Computed values

crystal; space group; system; theory; remark; result
Fm-3m TiC (100) on top of Im-3m Li (100); -; -; r2SCAN+rVV10; -; "ideal work of separation (W_sep) 1.68 J m-2; minimum interfacial distance 2.03 angstrom; junction contact potential 1.57 eV"
Ni2RuSiTa2; Cmcm; -; DFT (r2SCAN); -; bulk modulus B 259 GPa
CaCdHf2O6; Pmc21; -; DFT (r2SCAN); -; "D_calc 8.01 g/cm3; E_hull (compound itself excluded from the hull) 5 meV atom⁻¹; atomisation energy per atom 6.51 eV atom⁻¹"
Fm-3m KBr(100) on Fm-3m Tl2PtCl6(100); -; -; r2SCAN+rVV10; -; "ideal work of separation (W_sep) 0.179 J m-2; minimum interfacial distance 3.42 angstrom; interfacial dipole -0.322 eV"
Pnnm PtO2 (100) grown on R-3m Ba3V2O8 (01-12); -; -; r2SCAN+rVV10 with HSE06 band edges; -; "valence band offset of PtO2 with respect to Ba3V2O8 1.26 eV; conduction band offset of PtO2 with respect to Ba3V2O8 -1.96 eV"
HfNF; P21/m; species: O2, start: crystal; DFT (r2SCAN); the crystal is unstable; energy released on O2 uptake 7.86 eV per molecule
Fm-3m TiN (100) on top of P42/mnm ZnSb2O6 (100); -; -; r2SCAN+rVV10; -; "minimum interfacial distance 1.70 angstrom; interfacial dipole -3.41 eV"
GaPSb (Sb content 81.25%)/InAlP (In content 25%) (substrate: In0.269Ga0.731As(001)); -; -; HSE06 + SOC; -; "conduction band offset of In0.25Al0.75P with respect to GaP0.1875Sb0.8125 -0.402 eV; valence band offset of GaP0.1875Sb0.8125 with respect to In0.25Al0.75P 1.45 eV; calculated E_g(GaP0.1875Sb0.8125) 0.775 eV; calculated E_g(In0.25Al0.75P) 1.83 eV"